ScCl (R-3m): calculated and measured properties

### Lattice constant c
| source | value | notes |
|---|---|---|
| PBE+D3(BJ) | 26.35 Å | calculated |
| r2SCAN+D3(BJ) | 26.23 Å | calculated |
| expt. | 26.71 Å | single crystal, X-ray diffraction |

### Lattice constant a
| source | value | notes |
|---|---|---|
| r2SCAN+D3(BJ) | 3.498 Å | calculated |
| PBE+D3(BJ) | 3.461 Å | calculated |
| expt. | 3.473 Å | single crystal, X-ray diffraction |